Computed values

* ThPtIn(11-21) slab (space group P-62m): RPBE adsorption energy of atomic carbon at the GGA-RPBE level 2.35 eV
* ZnAl2GeN4 (space group I-4): DFT-r2SCAN formation energy -0.96 eV atom⁻¹